Compound; Symmetry; Method; Result
NdIr2B2; No. 70; DFT (r2SCAN); average interband contribution to Im(ε) in the 800–2500 nm range 18
C16H15NO2; No. 2; r2SCAN+rVV10 shifted to the HSE06 gap; "refractive index n for 589 nm light polarised at 25° to the c axis 1.63; RI (λ = 589 nm, close to the ac-plane normal) 1.86; refractive index at 589 nm for light polarized at 15° to a 1.94"
CaLaFeO4; No. 107; r2SCAN+U; "bulk modulus divided by modulus of rigidity 2.16; longitudinal acoustic velocity 6.83 km/s; transverse sound velocity 3.65 km/s; average acoustic velocity 4.08 km/s; T_Debye 516 K; minimum lattice contribution to the thermal conductivity 1.4 W/(m K)"
La2Cu4Ga3Ge; No. 115; DFT (r2SCAN); "ε_1 at 633 nm -5.8; imaginary part of the dielectric function at 633 nm 16"
Ti7Zn; No. 139; DFT (r2SCAN); "Ti 3d projected DOS at the Fermi level (states/eV per Ti atom) 1.07; Zn 3d projected DOS at the Fermi level (states/eV per Zn atom) 0.014"
Ti4WIr3; No. 123; DFT (r2SCAN); "imaginary dielectric function ε_2 (interband only) at 3 eV 18; imaginary dielectric function ε_2 (interband only) at 5 eV 16"
Ba3Au2Bi4; No. 12; r2SCAN+rVV10; "ε_1 at 633 nm 7.1; imaginary part of the dielectric function at 633 nm 17"
CaAgScF6; P42nm; DFT (r2SCAN); "number of 4d electrons per silver atom in filled states 10; Ag 4d-band center vs. VBM (occupied states) -0.70 eV; number of 3d electrons per scandium atom in filled states 1.0; Sc 3d-band center vs. VBM (occupied states) -4.66 eV; number of 2p electrons per fluorine atom in filled states 5.7; F 2p-band center vs. VBM (occupied states) -3.98 eV"
K2Tl3PuO6; C2/m; r2SCAN+U; volume per atom 19.0 Å³/atom
Ca2Cu4AgGa3; No. 115; DFT (r2SCAN); "number of 3d electrons per copper atom in filled states 9.7; normalized first moment of the occupied Cu 3d projected density of states about E_F -3.20 eV; number of 4d electrons per silver atom in filled states 9.8; normalized first moment of the occupied Ag 4d projected density of states about E_F -5.27 eV; number of 4s electrons per gallium atom in filled states 1.5; normalized first moment of the occupied Ga 4s projected density of states about E_F -6.38 eV"
Y2ScRuGa3Ge2; No. 38; DFT (r2SCAN); "number of 4p electrons per germanium atom in filled states 3.1; normalized first moment of the occupied Ge 4p projected density of states about E_F -2.86 eV"
ZrTiGe; P-62m; DFT (r2SCAN); "number of 4p electrons per germanium atom in filled states 3.2; normalized first moment of the occupied Ge 4p projected density of states about E_F -2.75 eV"
MgTaPd2; No. 123; DFT (r2SCAN); "mean atoms-in-molecules (AIM) basin volume for Mg 5.5 Å^3; mean atoms-in-molecules (AIM) basin volume for Ta 14.6 Å^3; mean atoms-in-molecules (AIM) basin volume for Pd 21.5 Å^3"
ScNiAs; F-43m; DFT (r2SCAN); volume per atom 16.2 Å³/atom
TaO(AsO4); No. 85; DFT (r2SCAN); "modulus of rigidity 66.3 GPa; Young's modulus E 154 GPa; Poisson's ratio 0.16; mass per unit volume 6.43 g/cm³; bulk modulus of elasticity 75.3 GPa; universal anisotropic index 0.49"
K2Sc2SnS6; C2/m; r2SCAN with spin–orbit coupling; band gap E_g including spin-orbit coupling (r2SCAN) 1.56 eV